| compound | symmetry | system | functional | remark | result |
|---|---|---|---|---|---|
| β-Si3N4(0001) with 6.0 F and 6.0 NH per nm² | - | N atom (in C2H6N; bonded to 2 C, and to Si of the surface) of reacted Zr(NMe2)4 (split into C6H18FN3Zr (with F from the slab, with no bond to the surface) and C2H6N (on Si)), coverage 0.67 per nm² | HSE06 ΔSCF on r2SCAN+rVV10 geometries | not checked against measurements; other products may be lower | ΔBE(N 1s) relative to N bound to 2 C and Zr in Zr(NMe2)4(g) 0.96 eV |
| pristine copper (111) substrate | - | N atom (in a molecule with no bond to the surface; bonded to H and 2 C) of intact adsorbed pyrrole, coverage = 1.14/nm2 | PBEsol ΔSCF on r2SCAN+rVV10 geometries | not checked against measurements; a charge-transfer final state, so the main line may lie higher | core-level N 1s binding-energy shift (relative to N bonded to H and 2 C in gaseous pyrrole, after adding the adsorbate-free surface's work function) -0.88 eV |
| GaN | - | Be-Al pair (Be(Ga)–Al(Ga)), charge -1, atom: N with 1 Be at 1.85 Å, 1 Al at 1.88 Å and 2 Ga at 1.93 Å, 1.9 Å from the defect | HSE06 ΔSCF on r2SCAN geometries | such values missed their lab check | N 1s XPS chemical shift relative to the defect-free host -0.96 eV |
| AlN | - | Ge-Ca pair (Ge(Al)–Ca(Al)), charge 0, atom: N with 1 Ge at 1.81 Å, 2 Al at 1.85 to 1.87 Å and 1 Ca at 2.22 Å, 1.8 Å from the defect | r2SCAN ΔSCF | such values missed their lab check | N 1s XPS chemical shift relative to the defect-free host -0.11 eV; initial-state component of the nitrogen 1s XPS chemical shift, referenced to the defect-free host 0.03 eV; screening contribution to the N 1s binding-energy shift with respect to the pristine crystal -0.14 eV |
| bare β-Ga2O3(010) | - | N atom (in C6H18HfN3; bonded to 2 C and Hf, and to Ga of the surface; one of 2 alike) of the adsorbed product of the step Hf(NMe2)4 → Hf(NMe2)3* + NMe2*, coverage 0.73 per nm² | PBEsol ΔSCF on r2SCAN+rVV10 geometries | not checked against measurements; the surface is metastable, as it has a lower form; the product may have lower forms | N 1s BE shift from N attached to 2 C and one Hf in TDMAHf vapor 1.67 eV |
| Al2O3-covered GaN(0001) | - | N atom (bonded to 1 H at 1.01 Å and 3 Ga at 1.95 to 1.97 Å; bonded to the added H; 1.2 Å into the GaN from the interface at the Ga face (0001) of GaN) at interstitial H (charge +1; 2.2 Å into the GaN from the interface at the Ga face (0001) of GaN) in a stack | HSE06 ΔSCF | atoms' shifts narrowly missed their lab check; one small model of the interface; the glass has partly ordered | change in the same atom's N 1s binding energy on introducing the defect 1.30 eV |
| hydroxylated monoclinic HfO2(-111), with 2.3 terminal OH and 2.3 bridging OH per nm² | - | N atom (in C4H12N2Zr; bonded to 2 C and Zr, and to Hf of the surface) of the adsorbed product of the step O-H* + O-Zr(NMe2)3* → (O)2Zr(NMe2)2* + HNMe2 (earlier: Zr(NMe2)4 binds at O-H and loses NMe2 as HNMe2), coverage 0.76 per nm² | r2SCAN ΔSCF on r2SCAN+rVV10 geometries | not checked against measurements; the product may have lower forms | ΔBE(N 1s) relative to N bound to 2 C and Zr in Zr(NMe2)4(g) 0.14 eV; N 1s core-level shift in the initial-state approximation, referenced to N with 2 C and one Zr as bonded neighbors in gaseous Zr[N(CH3)2]4 1.09 eV; final-state (screening) part of the N 1s shift relative to N bonded to 2 C and Zr in gaseous Zr(NMe2)4 -0.95 eV |
| 4H-SiC | P63mc | Ge on Si's site next to N on C's site, 4H polytype, charge +1, on the Si site with 4 C at 1.89 to 1.90 Å and the C site with 4 Si at 1.88 to 1.90 Å, atom: N with 3 Si at 1.88 to 1.89 Å and 1 Ge at 2.03 Å, part of the defect | HSE06 ΔSCF on r2SCAN geometries | such values missed their lab check | N 1s core-level binding energy shift relative to substitutional N on the C site in charge state +1 -0.13 eV |